{"formula": "CsZnP", "sg": "P63/mmc", "xc": "PBEsol, with HSE06's band energies", "acoustic phonons' share of the electrons' resistance, to the nearest 5% [%]": 10, "momentum relaxation time of electrons [fs]": 28, "electron mobility from full matrix elements, along the best axis [cm²/(V s)]": 150, "size of the Seebeck coefficient with 10¹⁸ electrons per cm³, by that model [μV/K]": 440, "electrons' density-of-states mass on HSE06's bands [mₑ]": 0.78, "electron mobility in the basal plane, where the crystal is tetragonal, trigonal or hexagonal [cm²/(V s)]": 150}
{"formula": "magnesium oxide MgO", "sg": "F-43m", "xc": "r2SCAN", "electronic permittivity": 2.85, "lowest optical vibration at Γ [cm⁻¹]": 509, "highest vibration at Γ, with the longitudinal shift [cm⁻¹]": 714, "mean frequency of the polar vibrations [cm⁻¹]": 509, "expt.": "MgO (rocksalt, Fm-3m): electronic permittivity = 2.94"}